First-principles data

[OFR2] Al2PtIrMg4 (space group P-6m2, No. 187), Pd_{Pt}, 1 of 4 replaced (remark: doubtful: it includes the strain energy of another functional's geometry): energy of substitution = 0.90 eV
[LDA] molybdenum hemicarbide (Mo2C) (space group P-31m, No. 162), Mg_{Mo}, 1 of 18 replaced (remark: doubtful: it includes the strain energy of another functional's geometry): energy of substitution = 0.83 eV
[r²SCAN] spinel VMg2O4, Pd_{V}, 1 of 4 replaced (remark: doubtful): energy of substitution = 6.86 eV
[SevenNet-l3i5 (machine-learned potential)] GaCoRhFe (space group F-43m, No. 216), Zn_{Ga}, 1 of 8 replaced: energy of substitution = 0.57 eV
[HSE06] Au9Ga2Bi (space group P6/mmm), Cd substituting for Ga, 1 in 6 (remark: doubtful: it relaxed to a cell whose proportions differ from the given one's by over 8%): energy of substitution = 0.28 eV
[r²SCAN] Bi2MgTe4, Pb_{Bi} in a sheet, 1 of 8 replaced: energy of substitution = 0.23 eV
[BEEF-vdW] Ta7Mo (space group P4/mmm), Hf substituting for Mo, 1 in 4 (remark: doubtful: it includes the strain energy of another functional's geometry): energy of substitution = 0.52 eV
[PET-OMat-S (machine-learned potential)] BeZn5S3Se3 (space group Cm), As substituting for S (site 2 of 3), 1 in 9: energy of substitution = 1.94 eV
[LDA] Zn4CdSeTe4 (space group Cm, No. 8), Sb_{Cd}, 1 of 5 replaced (remark: doubtful: it includes the strain energy of another functional's geometry): energy of substitution = 2.50 eV
[HSE06] AlGaIn4N6 (space group R3, No. 146), Pb_{In} (site 2 of 2), 1 of 8 replaced (remark: doubtful: it includes the strain energy of another functional's geometry): energy of substitution = 2.22 eV
[HSE06] hexagonal tantalum heminitride (space group P-31m, No. 162), vanadium-for-Ta substitution, 1 of 18 replaced: energy of substitution = 0.28 eV
[GGA-PBEsol] Ga3In4P6As (space group R3m, No. 160), Ge_{Ga} (site 1 of 3), 1 of 9 replaced (remark: doubtful: it relaxed to a cell whose proportions differ from the given one's by over 8%): energy of substitution = 1.13 eV
[BEEF-vdW] SnHgCu2SSe3 (space group Cm, No. 8), Ge_{Sn}, 1 of 4 replaced (remark: doubtful: it includes the strain energy of another functional's geometry): energy of substitution = 0.26 eV
[HSE06] Al4ZnNi (space group Fddd, No. 70), Sn_{Al}, 1 of 16 replaced: energy of substitution = 0.39 eV
[LDA] Fe2Si3 (space group P-3m1, No. 164), Al_{Fe}, 1 of 18 replaced (remark: doubtful: it includes the strain energy of another functional's geometry): energy of substitution = 1.38 eV
[mBEEF] Mo2WZrS8 (space group P3m1, No. 156), Bi_{Zr}, 1 of 4 replaced (remark: doubtful: it includes the strain energy of another functional's geometry): energy of substitution = 5.94 eV